Crystal	Space group	Theory	Mean atomic volume [Å³ per atom]
Zn3Ga3Si2TaO14	P321	DFT-PBEsol	11.0